Calculated properties

We ran harmonic transition-state theory on r2SCAN+rVV10//rev-vdW-DF2 on the surface reaction cyclo[C(C(CH3)2)CHCHC(CH3)CHCH](a) → cyclo[C(C(CH2)(CH3))CHCHC(CH3)CHCH](a) + H(a) on the Ru(0001) facet (remark: the same calculation in rev-vdW-DF2 missed its lab check on barriers) and found that its log10 of the forward rate coefficient in s⁻¹ at 200 °C is 7.0, its log10 of the forward rate coefficient in s⁻¹ at 300 °C is 8.1, its log10 of the forward rate coefficient in s⁻¹ at 400 °C is 8.9 and its log₁₀(k_−1/s⁻¹), reverse step, per site with θ = 1 for each reacting adsorbate, T = 300 °C is 2.1.